Computed values

crystal	symmetry	system	method	remark	result
LaGa3Al	I4mm	-	r2SCAN+SOC	doubtful: it includes the strain energy of another functional's geometry	ΔHf -0.5 eV atom⁻¹
WOF3	Cmcm	sheet, 2 layers	MS-PBEl	-	E_vac − EF 5.5 eV
BaSrCdPBi (1 1 0)	Cmc21	slab thickness = 13.3 Å	HISS	-	calculated smallest valence-to-conduction band gap at the same k-point 1.091 eV
Sc3Pd2Ni	P4/mmm	-	HSE06 hybrid DFT	-	density of states within about 0.4 eV of the Fermi energy 0.515 states/eV per atom
rocksalt AgCl (0 0 1)	Fm-3m	slab thickness = 13.6 Å	TPSS	doubtful: it includes the strain energy of another functional's geometry	surface energy 0.1 J/m^2
Y6SiS5	C2/m	Se_S (site 2 of 3), 20% Se substitution	DFT-LDA	-	density of states within about 0.4 eV of the Fermi energy 0.389 states/eV per atom
CaRhSn2	Cmcm	(001) surface, 3.7 Å film	DFT-LDA	-	E_vac − EF 4.2 eV
ZrTe2	C2/m	(100) surface, 9.5 Å film	r2SCAN meta-GGA	-	E_vac − EF 4.7 eV
intermetallic Sc4PtIn3	P4/mmm	-	r2SCAN+SOC	doubtful: it includes the strain energy of another functional's geometry	ΔHf -0.7 eV atom⁻¹
intermetallic V7Fe6 (10-11)	R-3m	slab thickness = 8.0 Å	DFT (PBEsol)	doubtful	density of states within about 0.2 eV of the Fermi energy 1.424 states/eV per atom; spin polarization near the Fermi level -1.07 %; maximum local spin moment 2.385 μ_B
tungsten vanadium oxide WVO4	Pmn21	-	DFT (PBEsol)	doubtful	VRH shear modulus G 122.3 GPa; isotropic Young's modulus in the Voigt–Reuss–Hill (VRH) scheme 314.1 GPa; isotropic Poisson ratio (VRH) 0.284; longitudinal wave velocity of the polycrystalline aggregate 7.136 km/s; shear sound speed (polycrystalline) 3.919 km/s; Debye temperature from elastic wave velocities 596.2 K
MgPb2SSe2 (11-20)	P3m1	slab thickness = 6.1 Å	sX-LDA	-	ionization potential (IP) 5.1 eV
Mg3Ga2SnO8	Cm	neutral O vacancy (site 2 of 8), 28-atom cell	DFT-LDA	-	calculated largest spacing between adjacent energy levels near the Fermi level 1.145 eV; calculated E_gap (HOMO-LUMO) 1.145 eV
RbBS2 (11-20)	R-3c	slab thickness = 7.9 Å	HISS+SOC	-	ionization potential (IP) 4.8 eV
MgIn2	P-62m	(10-10) surface, 9.7 Å film	r2SCAN meta-GGA	-	surface energy 0.5 J/m^2
titanium tantalum antimonide TiTaSb	I4/mmm	(0 0 1)-oriented surface, slab thickness = 14.3 Å	r2SCAN+SOC	-	surface energy 0.8 J/m^2
intermetallic LaAuCu4	F-43m	V_La[0], 24-atom host supercell	DFT-LDA	-	density of states within about 0.4 eV of the Fermi energy 0.457 states/eV per atom
intermetallic BaZnGa	Pnma	-	DFT (PBEsol)	-	lowest zone-center optical phonon frequency (negative if imaginary) 50.45 cm-1
intermetallic Ti2Bi (1 0 0)	I4/mmm	slab thickness = 8.1 Å	HISS	doubtful: it includes the strain energy of another functional's geometry	surface energy 1.4 J/m^2
lanthanum platinum nitride La2PtN2	I4/mmm	(0 0 1)-oriented surface, slab thickness = 12.6 Å	DFT (PBEsol)	-	surface energy 1.5 J/m^2
Ca2IrZn6	P-3m1	(10-10) surface, 9.6 Å film	DFT-LDA	doubtful	density of states within about 0.2 eV of the Fermi energy 0.418 states/eV per atom
lanthanum bismuth indium oxide LaBiIn2O6	Pmn21	-	SevenNet-0 (machine-learned potential)	-	ΔHf -2.0 eV atom⁻¹
iridium indium oxide IrInO4	P2/c	(0 0 1)-oriented surface, slab thickness = 7.9 Å	DFT (PBEsol)	-	surface energy 1.4 J/m^2
intermetallic AgIn6Bi	P4/mmm	-	DFT (PBEsol)	-	density of states within about 0.4 eV of the Fermi energy 0.414 states/eV per atom
Cd8SeSTe6	Pm	-	PET-OMAD-S (machine-learned potential)	-	B0 43 GPa
strontium thorium chloride SrThCl6	R-3	(10-10)-oriented surface, slab thickness = 7.8 Å	SOGGA	doubtful: it includes the strain energy of another functional's geometry	surface energy 0.1 J/m^2
Pd6AgBi	P4/mmm	neutral N interstitial, 32-atom cell, from the pure elements	HSE06 hybrid DFT	doubtful: it includes the strain energy of another functional's geometry	defect formation enthalpy ΔHf 2.6 eV
Hf8C3N3S2	P-3m1	-	r2SCAN meta-GGA	-	a-axis lattice constant 3.300 Å; unit cell dimension c 22.53 Å
indium nickel germanide InNiGe	F-43m	(1 1 0)-oriented surface, slab thickness = 6.3 Å	HSE06 hybrid DFT	-	E_vac − EF 4.4 eV
aluminum selenide Al2Se3	P3m1	2D slab, 1 ML	HSE06+BSE	-	binding energy of the lowest zero-momentum exciton 0.684 eV; excitation energy of the lowest-lying bright excitonic state 2.124 eV
intermetallic Y3PdIn2Al3 (10-10)	P-62m	slab thickness = 12.3 Å	r2SCAN+SOC	-	calculated band-gap energy 0.0 eV
MgCd5SeTe5	Pm	P substituting for Te (site 1 of 5), 1 in 10	PET-OMat-S (machine-learned potential)	-	substitutional energy 1.2 eV